Simulation summary

1. unpassivated clean GaP(110) surface, reaction N (adatom) + P (top layer) → N (top layer) + P (adatom) (incorporation of an adatom), slab model with a 1.25 nm² lateral cell: r2SCAN+rVV10 (remark: includes a rearrangement of the surface) Bader charge of the N atom (in the top layer) -1.55 e
2. cristobalite-like GeSe₂ (I4̄2d), Nᵢ defect: r2SCAN+rVV10 Bader charge of the N atom (defect charge +1) -1.32 e, Bader charge of the N atom (defect charge 0) -1.35 e, Bader charge of the N atom (defect charge -1) -1.36 e
3. N adatom on freestanding monolayer 1T-PtS₂: hybrid DFT (HSE06) (remark: the same atoms are lower as another defect; such sites, shapes and spins missed their lab check) Bader charge of the N atom (charge 0) -1.04 e, net spin moment (charge -1) 0.0 μB, distance from the N atom to its nearest neighbour, S (charge -1) 1.60 Å, Bader charge of the N atom (charge -1) -1.18 e